DFT results

hexagonal Zr5Pb3As in P63/mcm, no. 193; r2SCAN; theoretical band gap E_g: 0.00 eV
orthorhombic MgBe2Te3(100) surface in Cmc21, no. 36; r2SCAN+rVV10; semilocal IP: 5.68 eV; EA (semi-local DFT): 2.90 eV
tetragonal RbGaTe2 in I4/mcm, no. 140; r2SCAN+rVV10; shear modulus μ: 14 GPa; Young's modulus (Y): 35 GPa
tetragonal Ba3Sc2O5Te in P4/mmm, no. 123; r2SCAN, harmonic; lowest Γ-point optical phonon frequency (r2SCAN, negative if imaginary): 66 cm-1; highest Γ-point phonon frequency without LO-TO splitting (r2SCAN): 725 cm-1; lowest cell-doubling phonon frequency (r2SCAN, negative if imaginary): 35 cm-1; frequency of the leading phonon instability in r²SCAN (negative, 0 if no mode is unstable): 0 cm-1; maximum phonon frequency (r2SCAN): 788 cm-1; average phonon frequency ⟨ω⟩ calculated with r2SCAN: 245 cm-1
Ta3O8 in Pmc21; HSE06; theoretical band gap E_g: 0.00 eV
LaYO2(O2) in Cm; r2SCAN+rVV10; cell volume per atom: 14.0 Å^3/atom
MgFeGe in P4/nmm; r2SCAN; ρ_calc: 5.28 g/cm3; decomposition energy (negative if stable): 43 meV/atom; cohesive energy of the solid: 3.58 eV/atom; total DOS at the Fermi energy: 0.41 per eV per atom
Fe-langasite Sr3Fe3TaSi2O14; HSE06 (remark: the magnetic order is undecided); max. atomic moment: 3.85 μ_B; saturation magnetic polarisation J_s: 0.19 T; energy change from FM to the most stable non-FM ordering: -18 meV per magnetic atom
cubic Zr3SnO8 in P-43m, no. 215; r2SCAN; shear modulus μ: 45 GPa; Young's modulus (Y): 126 GPa
monoclinic In36OsTe17Se18 in Cm, no. 8; r2SCAN+rVV10; shear modulus μ: 15 GPa; Young's modulus (Y): 38 GPa
GeSi3 in P-4m2, (001) surface; r2SCAN (remark: may be polar); surface formation energy: 1.35 J/m2
TmFe3Si2 in Pmmn; r2SCAN (remark: 4f moments left out); max. atomic moment: 2.83 μ_B; saturation magnetic polarisation J_s: 0.72 T; magnitude of the spin polarization at the Fermi level: 1 %
Ni3Ti-type HfPt3; r2SCAN; total magnetic moment per atom: 0.00 μ_B/atom
tetragonal LiSc3Pt4 in P4/mmm, no. 123; r2SCAN+rVV10; cell volume per atom: 16.4 Å^3/atom
monoclinic Al15Si8SbSe8 in C2, no. 5; r2SCANh; theoretical band gap E_g: 1.43 eV
orthorhombic Ca4N2S in Cmcm, no. 63; G0W0 from r2SCAN; theoretical direct bandgap E_g,dir (G0W0 with SOC): 2.22 eV; theoretical G₀W₀+SOC gap difference E_g(direct) − E_g(fundamental): 0.12 eV